{"formula": "amorphous In-Ga oxide (In:Ga = 1:1)", "case": "O atom (neighbours Ga at 1.82 Å (which has 5 O), In at 2.19 Å (5 O), In at 2.23 Å (6 O), In at 2.58 Å (7 O); 2.36 Å from the defect) at an O vacancy with one H 2.4 Å away (charge -1; as H on metal; the missing O was bonded to 1 In and 2 Ga; the metals nearest to the vacant site are Ga at 1.3 Å, In at 1.9 Å, Ga at 2.2 Å, Ga at 3.6 Å and In at 3.6 Å)", "xc": "HSE06 on r²SCAN geometries", "remark": "such values missed their lab check; a learned potential made the glass; metals trap two of the electrons, and in HSE06 such forms are almost never as stable as charge +1", "C_Q (e²qQ/h) of ¹⁷O [MHz]": 2.42, "EFG tensor asymmetry": 0.34}
{"formula": "amorphous In-Ga-Zn oxide (In:Ga:Zn = 5:1:6)", "case": "O atom (bonded to 2 In and 2 Zn at 1.98 to 2.35 Å), defect-free, quenched sample 7", "xc": "LAK on r²SCAN geometries", "remark": "such values missed their lab check; a learned potential made the glass", "C_Q (e²qQ/h) of ¹⁷O [MHz]": 2.09}
{"formula": "amorphous In-Zn-O with In:Zn = 1:3", "case": "O atom (bonded to 2 In and 1 Zn; 3.71 Å from the defect) at an O vacancy with one H 3.4 Å away (charge -1; as H on metal; the missing O was bonded to 4 Zn; the metals nearest to the vacant site are In at 1.8 Å, Zn at 1.9 Å, Zn at 1.9 Å, Zn at 2.7 Å and Zn at 3.1 Å)", "xc": "r2SCAN", "remark": "such values missed their lab check; a learned potential made the glass; it may ionize in a larger cell; metals trap two of the electrons, and in HSE06 such forms are almost never as stable as charge +1; the sign means little, as η is near 1", "C_Q (e²qQ/h) of ¹⁷O [MHz]": -3.13, "EFG tensor asymmetry": 0.95}
{"formula": "amorphous In-Ga-Zn oxide (In:Ga:Zn = 1:2:1)", "case": "O atom (bonded to 2 Ga and 1 Zn; 3.34 Å from the defect) at an O vacancy (charge 0; the missing O was bonded to 2 In and 1 Ga; nearest metals Zn at 1.5 Å, Ga at 1.8 Å, In at 2.2 Å, In at 2.4 Å and In at 3.7 Å)", "xc": "HSE06 on r²SCAN geometries", "remark": "such values missed their lab check; a learned potential made the glass", "C_Q (e²qQ/h) of ¹⁷O [MHz]": 5.11}